Task: estimate the r2SCAN+rVV10 result for an O dangling bond (backed by three Hf) with F in place of the O near the interface of amorphous HfO2 on monolayer MoS2 (at a depth of 1.5 Å in amorphous HfO2 from interface 2) (remark: one site in one model; shallow levels aren't counted).
Answer: thermodynamically stable charge state over the entire 1L-MoS2 band gap 0.00 e